DFT results

compound & method & remark & result \\
\hline
one Mo atom adsorbed on 2% biaxially tensile-strained free-standing pristine monolayer h-BN & HSE06+rVV10 on r²SCAN+rVV10 geometries & not checked against measurements; assumes that the spin changes freely & barrier to cross the sheet from its landing position 5.72 eV \\
Sn single atom + V_S(top) in free-standing 1H-NbS$_2$ monolayer & r²SCAN+rVV10 on rev-vdW-DF2 geometries & not checked against measurements; noisy, as this method makes the sheet falsely magnetic & energy barrier for penetration through the sheet from above, measured from the landing site 4.27 eV; through-layer migration barrier for an atom landing on the lower face, relative to its landing site 4.21 eV \\